Simulation summary

We ran HSE on ilmenite-type ZnSnO3 (No. 148) (remark: or more) and found that its smallest HSE06-calculated vertical energy difference between the electron band and the next band near the CB edge is 3 eV. We ran r²SCAN on the (131) ordered Ge0.1875Si0.8125 surface (No. 1) (remark: may be polar) and found that its E_surf is 1.58 J/m^2. We ran r²SCAN, without spin-orbit coupling, over all directions on wurtzite-derived Zn2PN3 and found that its electron band mass is 0.34 mₑ. When H_i in gamma-Ca2SiO4 is calculated with the study of a defect (r²SCAN, against HSE06's band edges), the defect formation energy for a midgap Fermi level, minimized over the allowed atomic chemical potentials is 1.15 eV. When chalcopyrite ZnSiAs2 (I-42d) is calculated with HSE06+D3, the ΔHf is -0.24 eV/atom. Experiment gives it a formation enthalpy of -92.9 kJ/mol. When MgTi3N4 (No. 65) is calculated with r²SCAN, the ΔHf is -1.77 eV/atom. When H_i in In5SnSb3Te (No. 1) is calculated with the study of a defect (r²SCAN+rVV10, against HSE06's band edges), the defect formation energy for a midgap Fermi level, minimized over the allowed atomic chemical potentials is 1.25 eV. We ran r²SCAN on ordered CdSe0.5S0.5 (No. 115) and found that its calculated smallest direct band-gap energy Eg,dir is 1.23 eV. When TlTbTe2 (No. 166) is calculated with r²SCAN+rVV10 (remark: 4f levels left out), the calculated band gap is 0.72 eV. When Sr7In3O2 (No. 65) is calculated with r²SCAN, harmonic, the lowest zone-center optical phonon frequency from r2SCAN (imaginary modes shown as negative) is 54 cm-1, the highest Γ-point phonon frequency without LO-TO splitting (r2SCAN) is 305 cm-1, the lowest cell-doubling phonon frequency (r2SCAN, negative if imaginary) is 19 cm-1, the wavenumber of the largest imaginary mode at the r²SCAN level (written as negative, 0 if absent) is 0 cm-1, the maximum phonon frequency (r2SCAN) is 336 cm-1 and the average phonon frequency (r2SCAN) is 125 cm-1. When Bi2MgTe4 (No. 166) is calculated with HSE, the calculated band gap is 0.98 eV. We ran r²SCAN on SrGa2Sb2 (No. 166) and found that its mass per unit volume is 5.29 g/cm^3, its energy above the lowest-energy combination of other phases is 11 meV per atom, its atomization energy per atom is 3.11 eV/atom and its N(EF) is 0.02 per eV per atom.